Computed values

compound, space group, case, functional, remark, surface energy [J/m2]
Ge3Si13, P1, (111) surface, r²SCAN, may be polar, 1.5
Ag2HgSnSe3S, Cm, (11-1) surface, r2SCAN+rVV10, perhaps lowered by a distortion, 0.4
monoclinic ZnSnAsP, No. 9, (110) slab, r2SCAN+rVV10, may be polar, 1.0
tetragonal AgCuHgSnTe4, No. 82, (121) slab, r²SCAN, -, 0.3
tetragonal strontium nickel tantalum oxide (Sr2NiTaO6), No. 87, (103) slab, r²SCAN, -, 1.2
tetragonal Ga4SnSb2Se, No. 121, (211) slab, r2SCAN+rVV10, -, 0.7
Ba4PdO6, R-3c, (11-20) surface, r²SCAN, -, 0.7
orthorhombic Mn-Fe-Al compound MnFe14Al, No. 65, (201) slab, r²SCAN, -, 2.4
orthorhombic zirconium cobalt phosphide (ZrCoP), No. 62, "(210) slab, NM calculation", r²SCAN, -, 1.9
Sn4S5, I4/m, (301) surface, r2SCAN+rVV10, -, 0.3
Fe8In2Sn, C2/m, (40-1) surface, r²SCAN, -, 1.4
lanarkite-type dilead molybdate, -, (310) slab, r²SCAN, -, 0.3
Na2LiBe2F7, P-421m, (102) surface, r2SCAN+rVV10, -, 0.5
cubic barium yttrium iridium oxide (Ba2YIrO6), No. 225, (100) slab, r²SCAN, -, 1.2
tetragonal Zr2Si (dizirconium silicide), No. 140, (001) slab, r2SCAN+rVV10, -, 2.3
orthorhombic magnesium gallium germanide (Mg6GaGe2), No. 71, (110) slab, r2SCAN+rVV10, -, 0.8